Calculated properties

| Formula | Space group | Functional | ΔE_mix vs. I4/m Sr2PbTiO6 and I4/m Ca2PbTiO6 [meV atom⁻¹] |
|---|---|---|---|
| SrCaPbTiO6 | I-4 | DFT-PBEsol | -0.695 |